Calculated properties

Task: estimate the hybrid DFT (HSE06) result for the Sn_Ge-Fᵢ associate in zinc blende SiGe (space group F-43m) (ordered alloy) (remark: Sn_Ge(0) can rearrange into a lower defect; F_i(+1) can rearrange into a lower defect; F_i can rearrange into a lower defect).
Answer: E_b (Sn_Ge⁰ + Fᵢ⁺ ⇌ (Sn_Ge-Fᵢ)⁺, positive = bound) 0.06 eV

Q: What does hybrid DFT (HSE06) give for the Sb_Si-Te_Si associate in Si?
A: The E_b (Sb_Si⁺ + Te_Si²⁺ ⇌ (Sb_Si-Te_Si)³⁺, positive = bound) is -1.03 eV, the E_b (Sb_Si⁺ + Te_Si⁺ ⇌ (Sb_Si-Te_Si)²⁺, positive = bound) is -0.38 eV, the E_b (Sb_Si⁺ + Te_Si⁰ ⇌ (Sb_Si-Te_Si)⁺, positive = bound) is 0.39 eV and the E_b (Sb_Si⁺ + Te_Si⁰ + e⁻ ⇌ (Sb_Si-Te_Si)⁰, positive = bound) is 0.47 eV.

Q: What does hybrid DFT (HSE06) give for the V_O-V_O associate in rutile (TiO₂) (remark: sensitive to the host's soft mode; v_O–v_O(+4) may not be converged)?
A: The E_b (Fermi level at the host's own trapped hole's level, positive = bound) is 0.20 eV and the E_b (Fermi energy at mid-gap, positive = bound) is 0.20 eV.

Q: What does hybrid DFT (HSE06) give for the S_N-V_N associate in cubic BN (remark: S_N–v_N can rearrange into a lower defect; v_N can rearrange into a lower defect)?
A: The E_b (S_N⁺ + V_N⁺ ⇌ (S_N-V_N)²⁺, positive = bound) is -0.21 eV and the E_b (S_N⁺ + V_N⁰ ⇌ (S_N-V_N)⁺, positive = bound) is 1.15 eV.

Q: What does hybrid DFT (HSE06) give for the Ga_Hf-Y_Zr associate in HfZrO₄ (space group Pc) (ordered alloy) (remark: the host may rearrange around Ga_Hf–Y_Zr(+1); the host may rearrange around Ga_Hf(+1))?
A: The E_b (Ga_Hf⁺ + Y_Zr⁰ ⇌ (Ga_Hf-Y_Zr)⁺, positive = bound) is 1.22 eV.

Q: What does hybrid DFT (HSE06) give for Ca on Hf's site next to interstitial H in monoclinic HfO2 (space group P21/c) (remark: the host may rearrange around Ca_Hf(0))?
A: The E_b (neutral pair from neutral constituents, positive = bound) is 4.55 eV.

Q: What does PBE0 give for La on Zr's site next to Sr on Zr's site in monoclinic ZrO2 (space group P21/c)?
A: The E_b (La_Zr⁻ + Sr_Zr²⁻ ⇌ (La_Zr-Sr_Zr)³⁻, positive = bound) is -0.18 eV.

Q: What does hybrid DFT (HSE06) give for the F_C-Mg_Si associate in 4H-SiC?
A: The E_b (F_C³⁺ + Mg_Si²⁻ ⇌ (F_C-Mg_Si)⁺, positive = bound) is 4.30 eV and the E_b (F_C⁺ + Mg_Si²⁻ ⇌ (F_C-Mg_Si)⁻, positive = bound) is 2.72 eV.

Q: What does DFT (r2SCAN) give for the Ge_Ga-Mn_Ga associate in GaN?
A: The E_b (Ge_Ga⁺ + Mn_Ga⁺ ⇌ (Ge_Ga-Mn_Ga)²⁺, positive = bound) is -0.32 eV, the E_b (Ge_Ga⁺ + Mn_Ga⁰ ⇌ (Ge_Ga-Mn_Ga)⁺, positive = bound) is 0.11 eV and the E_b (Ge_Ga⁺ + Mn_Ga⁻ ⇌ (Ge_Ga-Mn_Ga)⁰, positive = bound) is 0.52 eV.

Task: estimate the PBE0 result for the Si_Ga-V_In associate in InGaZnO₄ (space group P2/m) (ordered alloy) (remark: Si_Ga–v_In(+1) can rearrange into a lower defect; the host may rearrange around Si_Ga–v_In(+1); Si_Ga–v_In can rearrange into a lower defect; the host may rearrange around v_In(0)).
Answer: E_b (Si_Ga⁺ + V_In⁰ ⇌ (Si_Ga-V_In)⁺, positive = bound) 0.34 eV

Task: estimate the DFT (r2SCAN) result for Al on Si's site next to N on O's site in HfSiO4 (space group I41/amd) (remark: the host may rearrange around Al_Si–N_O(+2)).
Answer: E_b (Al_Si⁰ + N_O²⁺ ⇌ (Al_Si-N_O)²⁺, positive = bound) 2.82 eV

Task: estimate the hybrid DFT (HSE06) result for the Sn_C-Sn_C associate in diamond (C) (remark: Sn_C–Sn_C(-2) may not be converged).
Answer: E_b (Sn_C⁰ + Sn_C⁰ + 2 e⁻ ⇌ (Sn_C-Sn_C)²⁻, positive = bound) -3.04 eV

Task: estimate the hybrid DFT (HSE06) result for F on O's site next to a vacancy of Ge in α-quartz GeO2 (space group P3121) (remark: F_O–v_Ge(-3) may not be converged; F_O–v_Ge can rearrange into a lower defect; v_Ge can rearrange into a lower defect).
Answer: E_b (F_O⁻ + V_Ge²⁻ ⇌ (F_O-V_Ge)³⁻, positive = bound) 3.81 eV

Task: estimate the DFT (r2SCAN) result for the C_O-Li_Ga associate in beta-Ga₂O₃ (space group C2/m) (remark: C_O–Li_Ga(+4) has rearranged away from the named sites).
Answer: E_b (C_O⁴⁺ + Li_Ga⁰ ⇌ (C_O-Li_Ga)⁴⁺, positive = bound) 6.77 eV

Task: estimate the DFT (r2SCAN) result for the V_N-Hᵢ associate in AlN.
Answer: E_b (V_N⁺ + Hᵢ⁻ ⇌ (V_N-Hᵢ)⁰, positive = bound) 1.48 eV, E_b (V_N⁰ + Hᵢ⁻ ⇌ (V_N-Hᵢ)⁻, positive = bound) 0.95 eV and E_b (V_N⁻ + Hᵢ⁻ ⇌ (V_N-Hᵢ)²⁻, positive = bound) 0.45 eV

Q: What does DFT (r2SCAN) give for the As_Ge-S_Ge associate in Ge?
A: The E_b (As_Ge⁺ + S_Ge⁰ ⇌ (As_Ge-S_Ge)⁺, positive = bound) is 0.95 eV.

Q: What does PBE0 give for the Al_Mg-Sc_Mg associate in MgO?
A: The E_b (Al_Mg⁺ + Sc_Mg⁺ ⇌ (Al_Mg-Sc_Mg)²⁺, positive = bound) is -0.45 eV and the E_b (Al_Mg⁺ + Sc_Mg⁰ ⇌ (Al_Mg-Sc_Mg)⁺, positive = bound) is 0.05 eV.

Task: estimate the hybrid DFT (HSE06) result for the N_O-Si_Y associate in cubic Y₂O₃ (space group Ia-3) (remark: N_O–Si_Y(+5) has rearranged away from the named sites; N_O–Si_Y(+5) may not be converged).
Answer: E_b (Fermi level at the host's own trapped hole's level, positive = bound) 0.42 eV

Task: estimate the DFT (r2SCAN) result for C on Si's site next to Hf on Si's site in beta-Si3N4 (space group P63/m) (remark: some electrons of C_Si–Hf_Si(-4) may be the host's own; C_Si–Hf_Si(-4) may not be converged; some electrons of Hf_Si(-2) may be the host's own).
Answer: E_b (C_Si²⁻ + Hf_Si²⁻ ⇌ (C_Si-Hf_Si)⁴⁻, positive = bound) 1.60 eV

Q: What does hybrid DFT (HSE06) give for the Ge_Si-P_Si associate in alpha-quartz SiO₂?
A: The E_b (Fermi energy at the valence band edge, positive = bound) is 0.08 eV, the E_b (Fermi energy at mid-gap, positive = bound) is 0.08 eV and the E_b (neutral pair from neutral constituents, positive = bound) is 0.81 eV.

Task: estimate the hybrid DFT (HSE06) result for a vacancy of O next to interstitial H in α-Al2O3 (space group R-3c) (remark: the atom fills the vacancy).
Answer: E_b (V_O⁰ + Hᵢ⁺ ⇌ (V_O-Hᵢ)⁺, positive = bound) 3.43 eV

Task: estimate the hybrid DFT (HSE06) result for the V_Ca-V_Ca associate in CaF₂ (space group Fm-3m) (remark: the host may rearrange around v_Ca–v_Ca(-1); the host may rearrange around v_Ca(0)).
Answer: E_b (V_Ca⁻ + V_Ca⁰ ⇌ (V_Ca-V_Ca)⁻, positive = bound) 1.41 eV

Q: What does PBE0 give for the F_O-N_O associate in rhombohedral perovskite LaAlO₃ (remark: the host may rearrange around F_O–N_O(+3); the host may rearrange around N_O(+2))?
A: The E_b (F_O⁺ + N_O²⁺ ⇌ (F_O-N_O)³⁺, positive = bound) is -0.17 eV.

Task: estimate the hybrid DFT (HSE06) result for the Hf_In-W_In associate in bixbyite In₂O₃.
Answer: E_b (Hf_In⁺ + W_In³⁺ + e⁻ ⇌ (Hf_In-W_In)³⁺, positive = bound) -0.51 eV

Task: estimate the hybrid DFT (HSE06) result for the P_In-Sn_In associate in InP.
Answer: E_b (P_In²⁺ + Sn_In⁺ ⇌ (P_In-Sn_In)³⁺, positive = bound) -0.58 eV, E_b (P_In⁺ + Sn_In⁺ ⇌ (P_In-Sn_In)²⁺, positive = bound) -0.13 eV and E_b (P_In⁰ + Sn_In⁺ ⇌ (P_In-Sn_In)⁺, positive = bound) 0.28 eV

Task: estimate the hybrid DFT (HSE06) result for the C_As-O_As associate in AlAs.
Answer: E_b (C_As⁻ + O_As⁺ ⇌ (C_As-O_As)⁰, positive = bound) 0.72 eV and E_b (C_As⁻ + O_As⁻ ⇌ (C_As-O_As)²⁻, positive = bound) -0.08 eV

Task: estimate the hybrid DFT (HSE06) result for the In_Zn-Hᵢ associate in ZnO.
Answer: E_b (Fermi energy at the valence band edge, positive = bound) -0.52 eV, E_b (Fermi energy at mid-gap, positive = bound) -0.52 eV, E_b (Fermi energy at the conduction band edge, positive = bound) -0.37 eV and E_b (neutral pair from neutral constituents, positive = bound) -0.37 eV

Q: What does hybrid DFT (HSE06) give for the V_As-Hᵢ associate in cubic BAs (space group F-43m) (remark: v_As–H_i can rearrange into a lower defect; v_As(+1) can rearrange into a lower defect)?
A: The E_b (Fermi energy at the valence band edge, positive = bound) is 2.80 eV.

Q: What does hybrid DFT (HSE06) give for P on Te's site next to a vacancy of Cd in zinc-blende CdTe (space group F-43m) (remark: the host may rearrange around P_Te–v_Cd(-1); P_Te–v_Cd can rearrange into a lower defect)?
A: The E_b (Fermi energy at mid-gap, positive = bound) is -0.13 eV.

Task: estimate the hybrid DFT (HSE06) result for the V_Be-V_Be associate in wurtzite BeO (space group P6₃mc) (remark: v_Be–v_Be(-4) may not be converged; v_Be–v_Be can rearrange into a lower defect).
Answer: E_b (Fermi energy at mid-gap, positive = bound) -2.27 eV and E_b (Fermi energy at the conduction band edge, positive = bound) -2.27 eV

Q: What does DFT (r2SCAN) give for the Cl_S-Se_S associate in molybdenite (MoS₂) (space group P6₃/mmc)?
A: The E_b (Cl_S⁺ + Se_S⁰ ⇌ (Cl_S-Se_S)⁺, positive = bound) is 0.00 eV.